## ReAlSi [Imm2]
r²SCAN+rVV10, averaged at 300 K results
⟨mh*⟩: 0.31 m₀

## cubic BaTiO3 [Pm-3m]
r²SCAN, averaged at 300 K results
⟨mh*⟩: 1.942 m₀

## SrMg4Sb2Te2 [R-3m]
r²SCAN+rVV10, averaged at 300 K results
⟨mh*⟩: 0.97 m₀

## lithium barium antimonide LiBaSb [Pnma]
r²SCAN+rVV10, averaged at 300 K results
⟨mh*⟩: 0.51 m₀

## barium silver telluride Ba2Ag2Te3 [R-3m]
r²SCAN+rVV10, averaged at 300 K results
⟨mh*⟩: 0.56 m₀

## rubidium niobium sulfide RbNbS2 [R3m]
r²SCAN+rVV10, averaged at 300 K results
⟨mh*⟩: 0.51 m₀

## defect chalcopyrite HgGa2Se4 [I-4]
r²SCAN, averaged at 300 K results
⟨mh*⟩: 0.83 m₀

## indium chromium oxide InCrO3 [R-3]
r²SCAN+U+rVV10, averaged at 300 K results
⟨mh*⟩: 2.36 m₀

## alpha-LiGaO2
r²SCAN, averaged at 300 K results
⟨mh*⟩: 1.56 m₀

## Sb2OSeS [C2/m]
r²SCAN+D4, averaged at 300 K results
⟨mh*⟩: 1.16 m₀

## rubidium tin oxide Rb2Sn2O3 [R-3m]
r²SCAN+rVV10, averaged at 300 K results
⟨mh*⟩: 0.25 m₀

## MgZn(OH)4 [P-3m1]
r²SCAN+rVV10, averaged at 300 K results
⟨mh*⟩: 3.24 m₀

## silver magnesium indium iodide AgMgInI6 [R3]
r²SCAN+rVV10, averaged at 300 K results
⟨mh*⟩: 2.92 m₀

## RbMn2PSe [I4mm]
r²SCAN+rVV10, averaged at 300 K results
⟨mh*⟩: 0.50 m₀

## Ga2GeO5 [P-1]
r²SCAN, averaged at 300 K results
⟨mh*⟩: 2.96 m₀

## barium lutetium tantalum oxide Ba2LuTaO6 [Fm-3m]
a calculation of effective masses (r²SCAN on HSE06's structure, without spin-orbit coupling) results
⟨mh*⟩: 1.82 m₀
m*_DOS,e: 2.41 m₀
lightest principal electron mass: 0.66 m₀
electron effective mass in the heaviest direction: 0.66 m₀
CB to CB+1 separation ΔE at the CBM k-point: 0.00 eV
hole DOS mass: 5.76 m₀